Simulation summary

Calculations on Al2 Ga1 Ge1 Mn2 in No. 99 (+1.6% (001) biaxial strain) with GGA-PBE yield a lattice constant a of 3.935 Å, a lattice constant c of 5.979 Å, a density of 5.493 g/cm³, a mean distance to the nearest neighbour of 2.568 Å, a shortest distance from Ga to its first shell of neighbours of 2.564 Å and a longest distance from Ga to its first shell of neighbours of 2.783 Å.
With r2SCAN meta-GGA, we obtain for C1 Ge2 Sn3 in No. 156 a density of states within about 0.2 eV of the Fermi level of 0.282 states/eV per atom.